{"formula": "bixbyite In2O3", "sg": "Ia-3, No. 206", "case": "Zn_In, charge 0, spin 1/2, on the In site with 6 O at a mean 2.19 Å, about C2 symmetry, nucleus: In with 6 O at 2.12 to 2.42 Å, 2.42 Å from the atom with the most spin, mean of 2 alike", "xc": "r2SCAN on HSE06 geometries", "remark": "a lower, rearranged state exists", "C_Q(¹¹⁵In) [MHz]": -102, "atomic spin population (Voronoi partitioning) [electrons]": -0.002}